Q: What does r2SCAN+rVV10 give for one Br atom on free-standing 1H-MoS2 monolayer doped with one O on an upper-face S site (at the saddle point for passage through the sheet) (remark: bonds of the sheet break open; new bonds form within the sheet)?
A: The net spin moment is 1 μB, the size of the largest atomic moment that opposes the main one (in its PAW sphere) is 0.47 μB and the size of the largest atomic moment (in its PAW sphere) is 0.48 μB.

Q: What does HSE06 give for Na on Mg's site next to a vacancy of Mg in MgO [Fm-3m] (charge -1, spin 1, about C2v symmetry, nucleus: O with 4 Mg at 2.02 to 2.17 Å and 1 Na at 2.25 Å, with the most spin, mean of 2 alike)?
A: The net p spin on the atom (in its PAW sphere) is 0.637 electrons.